Computed values

NH2N* dissociation to NHN* + H* at the (110) surface of molybdenum by optB88-vdW//rev-vdW-DF2 (remark: not checked against measurements) → ΔE_r (each adsorbed species calculated separately) -0.61 eV
clean Ru(0001), reaction Ru(tmm)(CO)3 → C7H5O3Ru* + H* (by C-H scission; Ru(tmm)(CO)3 = tricarbonyl(trimethylenemethane)ruthenium), 1.01 nm² periodic slab model by optB88-vdW//r2SCAN+rVV10 (remark: not checked against measurements) → reaction energy before product desorption, relative to the separated reactants -3.30 eV